First-principles data

At the r2SCAN with HSE06 band edges level, niobium incorporated on the tungsten sublattice (NbW) in Mg₃WN₄ (No. 31) (at the defect's most favorable μ limit) shows a formation energy with Fermi level in mid gap of 0.67 eV.

According to r2SCAN with HSE06 band edges, interstitial H in CaZnF4 (I41/a) (in the growth that favours it most) has a formation energy with Fermi level in mid gap of 0.48 eV.